DFT results

formula & system & method & remark & result \\
\hline
dissociation of adsorbed MoCl$_5$ into adsorbed MoCl$_4$ and Cl on Mo-covered, Si-terminated tetragonal MoSi$_2$(112) (19.4 Mo nm⁻²) & simulation cell of 1.24 nm² in the surface plane & r²SCAN+rVV10//rev-vdW-DF2 & this method puts whole depositions too far uphill; the surface itself rearranges; the layer rearranges into a lower form than its reference; an adsorbed state may be short-lived; it may split as it lands & reaction energy at infinite separation of the adsorbed species -1.96 eV \\
SiBr$_3$Cl* dissociation to SiBr$_2$Cl* + Br* over Si-terminated HfSi(210) (lattice constants b < c < a) & - & r²SCAN+rVV10//rev-vdW-DF2 & not checked against measurements & reaction energy at infinite separation of the adsorbed species -2.37 eV \\
elementary step RuH$_2$* → RuH* + H* at the Al/Ru-terminated (110) surface of RuAl & - & rev-vdW-DF2 & this method puts whole depositions too far uphill & reaction energy at infinite separation of the adsorbed species -0.21 eV \\
hydrogenated amorphous silicon carbonitride (SiCN:H) with 21% H (modelled as Si46N32C26H28) & reaction Si-H + HBr → Si-Br + H2 of one molecule with one Si-H bond, at one 1.49 Å bond picked for a low transition state, with the attacked Si bonded to 1 H and 3 C, and the leaving H to 1 Si & r²SCAN+rVV10 & this method missed its lab check on reaction energies; the glass is a bond-switching model; this glass's gap and easiest reactions may be those of defects & E$_{products}$ − E$_{reactants}$ (free molecule and empty glass as reactants, byproduct removed to the gas phase) -1.02 eV \\
Si(100)(2×1)-H, one H atop each dimer atom & etch step (*Si)2(*SiH)Si(OH) + OH(g) → Si-O-Si, with the radical bridging the two atoms whose bond has parted (OH• breaking the Si-Si back bond), lateral cell area of 1.18 nm² & rev-vdW-DF2//r²SCAN+rVV10 & not checked against measurements & ΔE from the separated reactants to the product -2.50 eV \\
surface step TiI$_2$* + H* → TiI* + HI* on the Si/Ti-terminated (0001) face of Ti$_5$Si$_3$ & - & rev-vdW-DF2 & this method puts whole depositions too far uphill; the program warned about an electronic state & reaction energy at infinite separation of the adsorbed species 2.89 eV \\
H atom transfer from adsorbed CH$_3$C to the Al-terminated Ni$_2$Al$_3$(10-11) surface, leaving CH$_2$C* & - & r²SCAN+rVV10//rev-vdW-DF2 & not checked against measurements & reaction energy at infinite separation of the adsorbed species 0.32 eV \\
decomposition of surface-bound N$_2$O to surface-bound NO and N on Rh(111) with 6.0 coadsorbed Cl atoms per nm² & simulation cell of 1.01 nm² in the surface plane & optB88-vdW//rev-vdW-DF2 & not checked against measurements & reaction energy at infinite separation of the adsorbed species -0.91 eV \\
hydrogen abstraction from N$_2$H$_4$* by hfac* yielding NH$_2$NH* and Hhfac* on the (100) face of iridium & Hhfac: hexafluoroacetylacetone (enol), hfac: hexafluoroacetylacetonate & r²SCAN+rVV10//rev-vdW-DF2 & not checked against measurements & reaction energy at infinite separation of the adsorbed species -0.28 eV \\
alpha-cristobalite SiO$_2$ (101) surface, single silanol coverage 4.9 /nm² & reaction O-ZnMe* + O3 → O-Zn(OOOMe)* (oxidant's insertion; following O-H* + ZnMe2 → O-ZnMe* + CH4; the grafted Zn is bonded to one O of the surface), 1.63 nm² slab cell & rev-vdW-DF2//r²SCAN+rVV10 & not checked against measurements & ΔE$_{rxn}$ from the separated reactants to the product -2.34 eV \\
the reaction N2H4* → NH2NH* + H* on Mo(321) precovered with 1.2 PhEt per nm² & 1.67 nm² cell, PhEt: ethylbenzene & r²SCAN+rVV10//rev-vdW-DF2 & not checked against measurements & reaction energy at infinite separation of the adsorbed species -1.38 eV \\
reaction Cu(CH3N(CH3)CH2C(CH3)O)(dmap)* → Cu(dmap)* + CH3N(CH3)CH2C(CH3)O* on Al/Cu-terminated η2-CuAl(001) (axes b < c < a) & dmap: 1-dimethylamino-2-propoxide & rev-vdW-DF2 & this method puts whole depositions too far uphill & reaction energy at infinite separation of the adsorbed species -1.11 eV \\
cleavage of CH$_3$N* into CH$_3$* and N* on the Al/Cu-terminated (101) surface of θ-phase CuAl$_2$ & - & RPBE//rev-vdW-DF2 & not checked against measurements; the surface itself rearranges & reaction energy at infinite separation of the adsorbed species -0.17 eV \\
Al(CH$_3$)F$_2$* dissociation to Al(CH$_3$)F* + F* at the (111) surface of platinum & - & rev-vdW-DF2 & this method puts whole depositions too far uphill; a bond is so stretched that an adsorbate may be little more than its pieces & reaction energy at infinite separation of the adsorbed species 1.47 eV \\
clean InAs(110) & etch step (*As)2(*AsH)InBr → the surface without it + InBr(g) (InBr leaving; once the site has reacted with 1 HBr), lateral cell area of 1.57 nm² & rev-vdW-DF2//r²SCAN+rVV10 & not checked against measurements & reaction energy to the separated products 1.94 eV \\
the reaction AlBrI2* → AlI2* + Br* on Al-terminated D023-ZrAl3(110) & - & rev-vdW-DF2 & this method puts whole depositions too far uphill & reaction energy at infinite separation of the adsorbed species -0.13 eV \\
N$_2$O* → NO* + N* step on an Ru(0001) slab with 3.1 Me-amd per nm² already adsorbed & 1.59 nm² cell, Me-amd: N,N'-dimethylacetamidinate & rev-vdW-DF2 & not checked against measurements; the layer rearranges into a higher form than its reference, and a lower one may exist & reaction energy at infinite separation of the adsorbed species -2.29 eV \\
Si$_3$H$_8$* → SiH$_3$SiH$_2$SiH$_2$* + H* step on Si-terminated t-WSi$_2$(112) at a CH$_3$ precoverage of 4.8 nm⁻² & simulation cell of 1.24 nm² in the surface plane & rev-vdW-DF2 & not checked against measurements & reaction energy at infinite separation of the adsorbed species -0.01 eV \\
otherwise adsorbate-free InP(110) surface & reaction H2(g) + Cl* → H* + HCl(g) (exchange with a surface group; the molecule's H atom bonds to the surface group's Cl atom, and the rest of the molecule stays on the surface) at a surface In atom, co-adsorbed H on an adjacent P, slab supercell with 1.47 nm² surface area per side & HSE06-D3(BJ)//r²SCAN+rVV10 & not checked against measurements & reaction energy from separated reactants to separated products 1.22 eV \\
the reaction CH3CH(CH3)NCHCHNC(CH3)CH3* → CH3CH(CH3)NCHCNC(CH3)CH3* + H* on Ni(111) & - & optB88-vdW//rev-vdW-DF2 & not checked against measurements & reaction energy at infinite separation of the adsorbed species -0.17 eV \\
reaction SiH3Cl* → SiH2Cl* + H* on Si-terminated IrSi(011) (axes b < a < c) precovered with 2.5 CH2CHCH2 per nm² & simulation cell of 1.57 nm² in the surface plane & r²SCAN+rVV10//rev-vdW-DF2 & not checked against measurements & reaction energy at infinite separation of the adsorbed species -2.47 eV \\
hydroxylated monoclinic HfO$_2$(001), with 7.6 bridging OH per nm² & reaction O-H* + O-InMe2* → (O)2InMe* + CH4 (later ligand exchange; following O-H* + InMe3 → O-InMe2* + CH4; the grafted In is bonded to two O of the surface), periodic cell with a 1.06 nm² cross section & RPBE//r²SCAN+rVV10 & not checked against measurements & reaction energy to the separated products -0.68 eV; surface reaction energy before desorption of the gaseous product -0.52 eV; gaseous product desorption energy -0.16 eV \\
reaction RhF5* → RhF4* + F* on Si-terminated MnP-type RhSi(011) (axes b < a < c) precovered with 7.6 F per nm² & simulation cell of 1.58 nm² in the surface plane & rev-vdW-DF2 & this method puts whole depositions too far uphill; the surface itself rearranges; the layer rearranges into a higher form than its reference, and a lower one may exist; an adsorbed state may be short-lived; the search may have missed a lower arrangement of the layer & reaction energy at infinite separation of the adsorbed species -3.31 eV \\
reaction Ti(CH3CH(CH2)O)(CH3CH(CH3)O)3* → Ti(CH3CH(CH3)O)3* + CH3CH(CH2)O* on Si/Ti-terminated C54-TiSi2(131) (axes a < b < c) & - & RPBE//rev-vdW-DF2 & this method puts whole depositions too far uphill & reaction energy at infinite separation of the adsorbed species -1.85 eV \\
the reaction CoCl2* → CoCl* + Cl* on Co/Si-terminated CoSi(100) precovered with 20.5 Co per nm² & 1.17 nm² cell & RPBE//rev-vdW-DF2 & this method puts whole depositions too far uphill; it may split as it lands & reaction energy at infinite separation of the adsorbed species -0.14 eV \\
Ge(110), with one H on each top Ge atom & etch step (*Ge)(*GeH)GeCl2 → the surface without it + GeCl2(g) (GeCl2 leaving; once the site has reacted with 1 HCl), 1.36 nm² cell & r²SCAN+rVV10 & this method missed its lab check on desorption & reaction energy to separated products 0.87 eV; desorption energy of the gas-phase product 0.47 eV \\
splitting of surface-bound NH$_3$ into surface-bound NH$_2$ and H on the Al/Co-terminated (110) face of CoAl already carrying 6.6 Al(CH$_3$) adsorbates per square nanometer & simulation cell of 0.91 nm² in the surface plane & rev-vdW-DF2 & not checked against measurements; the layer rearranges into a higher form than its reference, and a lower one may exist & reaction energy at infinite separation of the adsorbed species 0.00 eV \\
surface reaction CHCHC* → CHCC* + H* over ZrSi$_2$(021), Si-terminated, axes c < a < b & - & RPBE//rev-vdW-DF2 & not checked against measurements & reaction energy at infinite separation of the adsorbed species 0.30 eV \\
Cl loss from SiH$_3$Cl* to give SiH$_3$* and Cl* on the Si-terminated (10-12) facet of NbSi$_2$ already carrying 13.7 Si adatoms per nm² & simulation cell of 1.53 nm² in the surface plane & optB88-vdW//rev-vdW-DF2 & not checked against measurements; the surface itself rearranges; the layer has a lower arrangement that the search missed & reaction energy at infinite separation of the adsorbed species -1.04 eV \\
reaction SiH3CH3* → CH3* + SiH3* on Ni-terminated δ-Ni2Si(100) (axes b < a < c) precovered with 2.9 PF3 per nm² & simulation cell of 1.05 nm² in the surface plane & RPBE//rev-vdW-DF2 & not checked against measurements; it may split as it lands; the layer rearranges into a higher form than its reference, and a lower one may exist & reaction energy at infinite separation of the adsorbed species 0.39 eV \\
bare tetragonal W2N(001), of the β-Mo2N type & etch step XeF2(g) → F (on 1 W) + XeF (near the surface, with no covalent bond to it) (XeF2 breaking its Xe-F bond), lateral cell area of 1.46 nm² & r²SCAN+rVV10 & not checked against measurements; the surface is metastable, as it has a lower form & ΔE from the separated reactants to the product -4.69 eV \\
elementary step AlH(CH$_3$)$_2$* → AlH(CH$_3$)* + CH$_3$* on the Al/Ir termination of IrAl(110) in the presence of 15.6 preadsorbed Ir atoms/nm² & simulation cell of 1.02 nm² in the surface plane & RPBE//rev-vdW-DF2 & this method puts whole depositions too far uphill; a bond is so stretched that an adsorbate may be little more than its pieces; a pose with a barely broken bond is lower; an adsorbed state may be short-lived; it may split as it lands & reaction energy at infinite separation of the adsorbed species -0.86 eV \\